First-principles data

At the r²SCAN+D3(BJ) level, Sn5MgO6 (space group P4mm) (+2.25% biaxial strain parallel to (001)) shows an effective mass of electrons of 0.37 m0.
According to r²SCAN, Pb3Sn2O7 (space group Cmcm) has an effective mass of electrons of 0.66 m0.
According to WC, pyrophanite (MnTiO3) (space group R-3) (using the ZnTiO3 cell parameters) has an effective mass of electrons of 1.86 m0.
At the GGA-PBEsol level, GaScAl2O6 (space group R3) (-2.25% biaxial strain in (0001), no Poisson relaxation) shows an effective mass of electrons of 0.50 m0.